formula  space group  theory  result  experiment
Y2HgO4  C2/m, #12  r²SCAN  calculated minimum direct band gap 2.83 eV  -
spinel CdMn2O4  -  r²SCAN  calculated minimum direct band gap 1.34 eV  -
AgZn2InTe4  I-4, #82  HSEsol  calculated minimum direct band gap 1.31 eV; mass density 5.93 g/cm³; energy relative to competing phases 7 meV/atom  -
BaFeF4  Cmc21  HSEsol  calculated minimum direct band gap 3.80 eV; mass density 5.02 g/cm³; energy relative to competing phases -3 meV/atom  density 4.74 g/cm³